DFT results

We ran r2SCAN on MnCoNiPb in #216 (lattice fixed to that of MnCoNiSn) and found that its net moment is 1.49 μB per atom. When Ti₂TaVO₈ in #25 is calculated with rSCAN, the net moment is 0.16 μB per atom.